Computed values

HSE06 run on Li2PdAt6 (P-31m, No. 162) finished: calculated band gap E_g = 0.72 eV
Boltzmann equation in PET-MAD, on a structure that the potential relaxed and DFT didn't run on MgCdTe2O6 (P21/c), temperature: 300 finished: relative coherence contribution to the lattice thermal conductivity at 300 K (BTE, machine-learned potential) = 11 %, four-phonon scattering fraction for heat-carrying phonons at 300 K (BTE, MLIP) = 4 %, phonon MFP at 50% of cumulative κ_L at 300 K from the Boltzmann transport equation with an MLIP = 22.4 nm
the Wannier-Mott model (on r2SCAN's masses and permittivity) run on TaNb2N5 (Cmc21, No. 36) finished: a_exc (Wannier-Mott) = 21.0 Å, E_b (Wannier-Mott) = 0.031 eV
r2SCAN run on CdZnCl4 (I-4, No. 82) finished: maximum phonon frequency ω_max at the Gamma point (no NAC) = 292 cm^-1, wavenumber of the most intense Raman band in the 120–400 cm⁻¹ region = 214 cm^-1, absolute Raman efficiency of the dominant line in the 120–400 cm⁻¹ window = 163.7 10⁻⁹ per cm and steradian, differential Raman cross-section per unit volume summed over all non-LO lines between 120 and 400 cm⁻¹ = 178.4 10⁻⁹ per cm and steradian, Raman area ratio A_peak/A_total (strongest peak within 120–400 cm⁻¹ over full spectrum) = 44 %
r2SCAN+D4 run on Cu4SBr2 (P21, No. 4) finished: formation enthalpy = -0.25 eV atom⁻¹
r2SCAN run on LaCd2SbO6 (R3) finished: mean atomic volume = 13.5 Å3/atom
HSE06 run on CsBiPtO3 (C2/m, No. 12) finished: calculated smallest valence-to-conduction band separation at the same k-point = 2.70 eV
PBEsol, at 300 K with vibrations run on CsLiBrCl (P4/nmm, No. 129) finished: PBEsol volume at 300 K including vibrational effects = 31.49 Å3/atom
r2SCAN run on CuSeCN (P63mc, No. 186) finished: DOS effective mass of electrons m_de = 1.349 m0, minimum directional electron effective mass = 0.456 m0, maximum directional electron effective mass = 1.48 m0, CB to CB+1 separation ΔE at the CBM k-point = 0.26 eV, hole DOS mass = 1.337 m0, lowest hole effective mass in any crystal direction = 0.784 m0
r2SCAN run on NaMn2SbS (P4mm) finished: largest site-resolved magnetic moment = 3.86 Bohr magnetons, modulus of the electron spin polarization P(E_F) = 0.0 %, energy change from FM to the most stable non-FM ordering = -345.9 meV per magnetic atom
r2SCAN run on K2Si2O5 (C2/c, No. 15), no spin finished: calculated smallest valence-to-conduction band separation at the same k-point = 4.07 eV
r2SCAN run on La4As3Te (Cmmm, No. 65) finished: phonon-limited resistivity at 300 K along the most conductive direction (r2SCAN) = 24.48 micro-ohm cm, resistivity anisotropy ρ_max/ρ_min (r2SCAN) = 1.14, Ziman resistivity ρ_e-ph at T = 77 K (r²SCAN) = 4.43 micro-ohm cm, phonon-limited temperature coefficient of resistivity α (r2SCAN, 300 K) = 0.35 % per K, Drude relaxation time at 300 K (r2SCAN) = 18.7 fs, plasma energy ħω_p (r2SCAN) = 3.18 eV
r2SCAN's bands with HSE06's correction to the gap (with spin-orbit coupling) run on LuHI2 (R3m, No. 160), temperature: 300, doping: 19 finished: calculated bandgap including spin-orbit coupling (negative if the bands overlap) = 3.57 eV
r2SCAN+U run on Ni3FeO4 (C2/m) finished: calculated band gap E_g = 1.95 eV
r2SCAN+rVV10 run on LaAuSb (P63/mmc, No. 194) finished: mass per unit volume = 9.55 g cm⁻³, ΔE vs. competing phases = 92 meV/atom, crystal binding energy relative to isolated atoms = 4.63 eV atom⁻¹, N(E_F) = 0.90 per eV per atom
r2SCAN+rVV10 run on BaSn2SeI4 (I4/mcm, No. 140) finished: CBM effective mass = 0.28 m0